| compound | symmetry | theory | result |
|---|---|---|---|
| 1T-tantalum disulfide | P-3m1 | r2SCAN+rVV10 | solar-weighted absorptance of a planar surface 55 %; negative of the ratio of the real to the imaginary part of the permittivity at 633 nm 0.12; reflectivity R(λ = 633 nm) 45 %; T_vis (daylight, 10 nm thick film) 58 %; reflectance contrast between polarisations at 633 nm 31 points; second-highest principal plasma energy divided by the highest 1 |
| HgLiMg | I4mm | r2SCAN | solar-weighted absorptance of a planar surface 24 %; negative of the ratio of the real to the imaginary part of the permittivity at 800 nm 0.88; reflectivity R(λ = 800 nm) 74 %; T_vis (daylight, 10 nm thick film) 23 %; reflectance contrast between polarisations at 800 nm 12 points; second-highest principal plasma energy divided by the highest 1 |
| In2Sr | P63/mmc | r2SCAN+rVV10 | solar-weighted absorptance of a planar surface 40 %; negative of the ratio of the real to the imaginary part of the permittivity at 1064 nm 0.00; reflectivity R(λ = 1064 nm) 54 %; T_vis (daylight, 10 nm thick film) 14 %; reflectance contrast between polarisations at 1064 nm 5 points; second-highest principal plasma energy divided by the highest 1 |
| dibarium nitride | R-3m | r2SCAN+D3 | solar-weighted absorptance of a planar surface 73 % |
| O2PTi3 | P-3m1 | r2SCAN | solar-weighted absorptance of a planar surface 32 %; T_vis (daylight, 200 nm thick film) 0.0 %; second-highest principal plasma energy divided by the highest 0.74; reflectivity R(λ = 555 nm) 65 %; negative of the ratio of the real to the imaginary part of the permittivity at 555 nm 0.85; reflectance contrast between polarisations at 555 nm 8 points |
| Pt5Ti3 | Ibam | r2SCAN | solar-weighted absorptance of a planar surface 45 %; negative of the ratio of the real to the imaginary part of the permittivity at 633 nm 0.00; reflectivity R(λ = 633 nm) 52 %; T_vis (daylight, 10 nm thick film) 17 %; reflectance contrast between polarisations at 633 nm 3 points; second-highest principal plasma energy divided by the highest 0.87 |
| AuIrSc2 | Fm-3m | r2SCAN | solar-weighted absorptance of a planar surface 39 %; negative of the ratio of the real to the imaginary part of the permittivity at 633 nm 0.53; reflectivity R(λ = 633 nm) 55 %; T_vis (daylight, 10 nm thick film) 50 %; reflectance contrast between polarisations at 633 nm 0 points; second-highest principal plasma energy divided by the highest 1 |
| In2TeY | P4/mmm | r2SCAN+rVV10 | solar-weighted absorptance of a planar surface 30 %; negative of the ratio of the real to the imaginary part of the permittivity at 633 nm 0.32; reflectivity R(λ = 633 nm) 71 %; T_vis (daylight, 10 nm thick film) 22 %; reflectance contrast between polarisations at 633 nm 10 points |
| Ag3Mg5Sb | P63/mcm | r2SCAN | solar-weighted absorptance of a planar surface 19 %; negative of the ratio of the real to the imaginary part of the permittivity at 300 nm 2.17; reflectivity R(λ = 300 nm) 74 %; T_vis (daylight, 10 nm thick film) 19 %; reflectance contrast between polarisations at 300 nm 11 points; second-highest principal plasma energy divided by the highest 0.69 |
| SrCdC4 | Fmmm | r2SCAN | solar-weighted absorptance of a planar surface 45 %; negative of the ratio of the real to the imaginary part of the permittivity at 633 nm 0.70; reflectivity R(λ = 633 nm) 56 %; reflectance contrast between polarisations at 633 nm 47 points; second-highest principal plasma energy divided by the highest 0.99; T_vis (daylight, 10 nm thick film) 54 % |
| AsCaCuPd2 | P4/nmm | r2SCAN+rVV10 | solar-weighted absorptance of a planar surface 44 %; negative of the ratio of the real to the imaginary part of the permittivity at 633 nm 0.00; reflectivity R(λ = 633 nm) 53 %; T_vis (daylight, 10 nm thick film) 25 %; reflectance contrast between polarisations at 633 nm 9 points |
| NiP2W | P63/mmc | r2SCAN | solar-weighted absorptance of a planar surface 50 %; negative of the ratio of the real to the imaginary part of the permittivity at 633 nm 0.00; reflectivity R(λ = 633 nm) 46 % |